compound, symmetry, system, method, remark, result
fluorite-type Al2Cu, -, "neutral C_i center, 24-atom cell", DFT-LDA, -, electronic density of states near the Fermi level (within about 0.4 eV) 0.287 states/eV per atom
C1 N2 Nb1 Ti2, "P3m1, No. 156", "neutral V_C center, 24-atom cell, from the pure elements", MACE-MPA-0 (machine-learned potential), -, ΔEf 0.96 eV
corundum-type dirhodium trioxide(0001) slab, -, 18.7 Å film, DFT (PBE), -, electron affinity χ 4.48 eV
Mo2Re, Fmmm, -, DFT (PBEsol), -, atomic volume 15.1 A^3/atom
Se6 Ti1 Zr2, -, nanosheet, DFT (PBE), doubtful: the cell and its end members may not have kept one structure, mixing energy relative to isostructural TiSe2 and ZrSe2 sheets 16.28 meV/atom
N5 Nb3(001) slab, "Cmcm, No. 63", 10.3 Å film, DFT-LDA, -, calculated Eg 0.79 eV
ordered Hf0.75Zr0.25NbN2, "P-6m2, No. 187", -, r2SCAN+SOC, -, electronic density of states near the Fermi level (within about 0.4 eV) 0.356 states/eV per atom
ordered CsCl0.2Br0.8, "I4/m, No. 87", -, DFT (PBEsol), without LO-TO splitting, maximum zone-center phonon frequency (no LO-TO splitting) 101 cm^-1
B1 lanthanum monotelluride, -, -, DFT (PBEsol), -, electronic density of states near the Fermi level (within about 0.4 eV) 0.667 states/eV per atom
ordered Ga0.5Al0.5N, "P3m1, No. 156", "neutral V_Ga center, 36-atom cell", r2SCAN meta-GGA, -, maximum site-projected spin moment 0.461 μ_B
Li2HCl, R-3m, "(11-20) surface, 5.0 Å film", HSE06@PBE, -, calculated Eg 4.34 eV
Cd1 O7 Si2 Sr2, "P-421m, No. 113", -, LAK, -, electron band mass 0.46 m₀
As4P, Cm, "neutral As vacancy (site 3 of 8), 30-atom cell, P-rich", PBE+D3(BJ), -, ΔEf 1.42 eV
ordered PbS0.4Se0.6(110) slab, "C2/m, No. 12", 8.2 Å film, DFT (PBE), -, electron affinity χ 3.62 eV
ordered SnSe0.5Te0.5(11-20) slab, "R-3m, No. 166", 6.5 Å film, HSEsol, "doubtful: the step to a band edge, which was taken from another method's bands, may not hold here", calculated Eg 0.00 eV
ordered Ge0.5Sn0.5O2, "Pmmm, No. 47", -, rigid-ion Morse (force field), -, isotropic shear modulus μ (Hill approximation) 130.1 GPa; Hill-averaged Young's modulus 331.4 GPa
ordered Hf0.5Ti0.5Si(010) slab, "Pmc21, No. 26", 15.4 Å film, DFT (PBE), -, electron work function 3.93 eV
elemental ruthenium (Ru), "Fm-3m, No. 225", "(111)-oriented surface, 17.6 Å film", EAM (force field), -, specific surface energy 2.67 J/m^2
Al5P3As2, -, "(100) film, about 8 Å thick ({110} on the underlying cubic axes), with Sb for the outermost As", r2SCAN+D4, -, ionization potential 5.69 eV
B2 MgRh, -, -, DFT-LDA, doubtful, electronic density of states near the Fermi level (within about 0.2 eV) 0.668 states/eV per atom
rock-salt ZrN, Fm-3m, "(110) surface, 11.4 Å film", LDA (VWN), -, electronic density of states near the Fermi level (within about 0.2 eV) 0.422 states/eV per atom
HfPtSi, F-43m, "Co substituting for Pt, 25% Co", DFT (PBE), -, calculated width of the largest electronic gap close to EF 1.039 eV; calculated occupied-unoccupied gap 0.000 eV
O4 V1 W1(010) slab, "Cmmm, No. 65", 3.4 Å film, DFT (PBE), -, net magnetic moment μ 0.44 Bohr magnetons per atom
zirconium chloride (ZrCl4), "P2/c, No. 13", -, PBE+D3(BJ), -, calculated Eg 3.59 eV